DFT results

formula  space group  system  theory  remark  result
CeRh2Ge2  I4/mmm  -  LDA+SOC  -  N(E) within ~0.2 eV of E_F 1.779 states/eV per atom; maximum on-site orbital magnetic moment (absolute value) 0.234 Bohr magnetons
platinum telluride (Pt2Te)  P63/mmc  (10-10) face, slab thickness = 13.5 Å  DFT-PBEsol  doubtful  N(E) within ~0.2 eV of E_F 0.618 states/eV per atom
AsHf2P  R3m  -  hybrid DFT (HSE06)  -  N(E) within ~0.2 eV of E_F 0.082 states/eV per atom
Ir-Ni compound Ir3Ni  Pmmm  (110) face, slab thickness = 6.5 Å  hybrid DFT (HSE06)  -  N(E) within ~0.2 eV of E_F 0.910 states/eV per atom
zirconium zinc oxide (Zr3Zn2O)  P4132  (001) face, slab thickness = 7.2 Å  DFT-PBEsol  -  N(E) within ~0.2 eV of E_F 0.808 states/eV per atom
Ta-Mo compound Ta3Mo  P4/nmm  (101) face, slab thickness = 9.4 Å  hybrid DFT (HSE06)  -  N(E) within ~0.2 eV of E_F 0.717 states/eV per atom
HfPtPdCu  I-4m2  -  r2SCAN+SOC  -  N(E) within ~0.2 eV of E_F 0.349 states/eV per atom; average band velocity magnitude at E_F 5.712 10⁵ m/s
Fe2Co  P-3m1  (11-20) surface, 7.9 Å film  DFT (r2SCAN)  -  N(E) within ~0.2 eV of E_F 0.536 states/eV per atom; spin polarization near the Fermi level -51.67 %; largest local magnetic moment (spin contribution) 3.050 Bohr magnetons
Pt-Ni compound Pt3Ni  Pmmm  (110) face, slab thickness = 4.4 Å  DFT-PBEsol  -  N(E) within ~0.2 eV of E_F 1.883 states/eV per atom; largest local magnetic moment (spin contribution) 0.828 Bohr magnetons
Ti5PtZn2  I4/mmm  -  DFT (r2SCAN)  -  N(E) within ~0.2 eV of E_F 1.074 states/eV per atom
Ag-Ga compound Ag5Ga4  I4/mmm  (110) face, slab thickness = 14.0 Å  DFT-PBEsol  doubtful  N(E) within ~0.2 eV of E_F 0.302 states/eV per atom
Sc-Mn-Rh compound Sc2MnRh3  Cmmm  (100) face, slab thickness = 4.4 Å  hybrid DFT (HSE06)  -  N(E) within ~0.2 eV of E_F 0.347 states/eV per atom; spin polarization near the Fermi level -23.31 %; largest local magnetic moment (spin contribution) 4.459 Bohr magnetons
Hf-Ir-Co-Al compound HfIrCoAl  F-43m  (110) face, slab thickness = 6.5 Å  HISS  -  N(E) within ~0.2 eV of E_F 0.259 states/eV per atom; spin polarization near the Fermi level 9.79 %; largest local magnetic moment (spin contribution) 1.730 Bohr magnetons
Fe2Ir5Ni2  C2/m  -  DFT (r2SCAN)  not the ground state  N(E) within ~0.2 eV of E_F 0.953 states/eV per atom; spin polarization near the Fermi level -1.56 %; largest local magnetic moment (spin contribution) 3.188 Bohr magnetons
Y-Sc-Al compound Y5ScAl4  P4/mmm  (110) face, slab thickness = 10.1 Å  DFT (r2SCAN)  -  N(E) within ~0.2 eV of E_F 0.851 states/eV per atom
vanadium gallium carbide (V2GaC)  R-3m  -  DFT (r2SCAN)  -  N(E) within ~0.2 eV of E_F 0.610 states/eV per atom; average band velocity magnitude at E_F 3.251 10⁵ m/s
Co-Cu-Al compound CoCu5Al4  C2/m  (010) face, slab thickness = 5.9 Å  hybrid DFT (HSE06)  -  N(E) within ~0.2 eV of E_F 0.348 states/eV per atom; largest local magnetic moment (spin contribution) 1.973 Bohr magnetons
Ag3Cu  -  (110) film, about 8 Å thick ({100} on the underlying cubic axes), with Zn for the outermost Ag  DFT (r2SCAN)  doubtful  N(E) within ~0.2 eV of E_F 0.258 states/eV per atom
SrMgPd2  R-3m  (10-10) surface, 7.8 Å film  DFT (r2SCAN)  doubtful  N(E) within ~0.2 eV of E_F 0.511 states/eV per atom
Hf-Ti-In compound Hf3Ti2In  Cmmm  (010) face, slab thickness = 13.2 Å  SOGGA  -  N(E) within ~0.2 eV of E_F 1.618 states/eV per atom
MgZrZn2  P4/mmm  (110) surface, 10.9 Å film  DFT-PBEsol  -  N(E) within ~0.2 eV of E_F 0.684 states/eV per atom
AsPtSb  P21/c  (001) face, slab thickness = 12.5 Å  TM  -  N(E) within ~0.2 eV of E_F 0.263 states/eV per atom
cesium fluoride (CsF2)  -  thin film exposing the (001) face, slab thickness of about 11 Å  DFT (r2SCAN)  doubtful: the average over energy may be far from the value at the Fermi level itself, and can even change the other way  N(E) within ~0.2 eV of E_F 0.923 states/eV per atom
Nb-In compound Nb5In2  C2/m  (100) face, slab thickness = 14.9 Å  DFT-PBEsol  -  N(E) within ~0.2 eV of E_F 0.805 states/eV per atom